Calculated properties

Calculations on ε-dititanium nitride with BLYP yield a theoretical VBM–CBM gap of 0.0 eV.
Calculations on a free-standing 2D crystal of SnGeS2Se2 (#8) (1 monolayer) with r2SCAN+D3(BJ) (remark: doubtful) yield an IP of 6.1 eV.
With vdW-DF2, we obtain for a substitutional Se impurity at the Cu site in copper(I) tetracyanoborate (#215) (1 of 4 replaced) a net magnetic moment of the simulation cell (spin only) of 0.997 Bohr magnetons and a largest atomic spin magnetic moment of 0.643 Bohr magnetons.
With PBEsol, we obtain for ZrGe2O6 (#162) a lowest zone-center optical phonon frequency (negative if imaginary) of 172.3 1/cm.
Calculations on the (110) facet of Ca3SnSe4 (#123) (film thickness 14.7 Å) with r2SCAN yield a theoretical smallest valence-to-conduction band gap at the same k-point of 0.868 eV.
With DD-r2SCANH, we obtain for a substitutional S impurity at the I site in BaH4O2I2 (#15) (1 of 8 replaced) a theoretical ε(lowest unoccupied) − ε(highest occupied) of 3.444 eV and a net magnetic moment of the simulation cell (spin only) of 1 Bohr magnetons.
Calculations on barium antimonate (#162) with HSE06 yield an enthalpy of formation of -2.0 eV atom⁻¹.
With r2SCAN, we obtain for the (11-20) surface of MgScS2 (R-3m) (7.2 Å film) a N(E) within ~0.2 eV of EF of 0.698 states/eV per atom.
Calculations on a neutral In-on-Rh antisite in Rh2NiInB (#123) (30-atom supercell, elemental reference states) with r2SCAN yield a formation energy E_f of 3.1 eV.
With optPBE-vdW, we obtain for the (010) facet of CsK2Cl3 (#71) (film thickness 6.6 Å) a conduction band minimum below the vacuum level of 1.7 eV.
Calculations on Fe4Al3Si (#123) with MS0 yield a N(E) within ~0.2 eV of EF of 0.270 states/eV per atom, a spin polarization ratio near the Fermi energy of -15.34 % and a largest atomic spin magnetic moment of 0.925 Bohr magnetons.
Calculations on CaY2Te3 (#71) with PBEsol yield an enthalpy of formation of -1.5 eV atom⁻¹.